First-principles data

We ran PBEsol on a P atom occupying a Se lattice site (PSe) in a sheet of PtHfS3Se (16.7% P substitution) (remark: doubtful) and found that its ionization energy is 6.01 eV.
When a (001) slab of monoclinic Ca4Sr3Ba2 (space group No. 12) (film thickness 8.6 Å) is calculated with HISS+SOC, the calculated Eg is 0.00 eV.